## bare α-quartz SiO2(0001), closed by siloxane bridges, recoil ejection of O from the surface, outermost O atom with 2 O-Si bonds to the surface, recoil along the outward surface normal, 1.44 nm² cell, 0 K
DFT-r2SCAN results
mean length of its O-Si bonds to the surface (before the kick): 1.61 Å
Bader charge of the kicked O (before the kick): -1.61 e
mean Bader charge of the Si bonded to it (before the kick): 3.22 e